Task: estimate the HSE06@PBE result for YGa2AlN4 in Cm.
Answer: computed Eg (direct) 3.054 eV

Q: What does HSE06@PBE give for ordered Mg₀.₂₅Cd₀.₅Zn₀.₂₅Se in P3m1, trigonal?
A: The computed band gap is 1.92 eV.

Task: estimate the PBEsol result for CsGeI2Br in Pmmm (-1.6% biaxial strain in the (001) plane).
Answer: E(ε) − E(0) 3.007 meV per atom and average of the two in-plane principal stresses (tension taken as positive) -0.782 GPa

Task: estimate the PBEsol result for ordered Hf₀.₂₅Ti₀.₅Zr₀.₂₅O₂ in Pmm2, orthorhombic (+5.4% shear strain between [010] and [001]).
Answer: hole effective mass mh* harmonically averaged over directions 1.753 mₑ, E(ε) − E(0) 3.347 meV per atom and σ_shear 1.636 GPa